Calculated properties

| crystal | system | functional | remark | result |
|---|---|---|---|---|
| N_O with added F near the a-SiO₂/a-InGaZnO₄ interface | d_int = 6.5 Å (in a-InGaZnO₄, from interface #1) | r²SCAN | one site in one model; one charge is only metastable; includes a wider rearrangement of the stack; an unsure charge correction; the same calculation in HSE06 missed its lab check | transition level above valence band of amorphous InGaZnO4 (+5/+4) -2.34 eV |
| C-on-O substitutional defect near the amorphous Al₂O₃/amorphous InGaZnO₄ heterointerface | d_int = 6.3 Å (in a-InGaZnO₄, from interface #2) | HSE | one site in one model; one charge is only metastable; the defect moves or rebonds away from this site; includes a wider rearrangement of the stack; an unsure charge correction; its depth differs with its charge; this method missed its lab check | transition level above valence band of amorphous InGaZnO4 (+6/+4) 5.14 eV |
| Zn-on-Hf substitutional defect near the amorphous HfO₂/amorphous InGaZnO₄ heterointerface | at a depth of 5.5 Å in amorphous HfO₂ from interface 2, 7-fold coordinated by O | TASK | one site in one model; a metastable level in HSE06; the same calculation in HSE06 missed its lab check | transition level above valence band of amorphous InGaZnO4 (-1/-2) 0.61 eV |